According to HSE06 on r2SCAN geometries, an In atom (bonded to 5 O; 3.24 Å from the defect) at interstitial H (charge +1; as a hydroxyl; nearest metals Ga at 2.5 Å, In at 2.7 Å, Zn at 3.0 Å, In at 3.2 Å and Ga at 3.6 Å) in amorphous InGaZnO₄ cooled from the melt at 270 K/ps (remark: such values missed their lab check, which had only other elements; a learned potential made the glass) has a ¹¹⁵In NQCC (C_Q) of 321 MHz.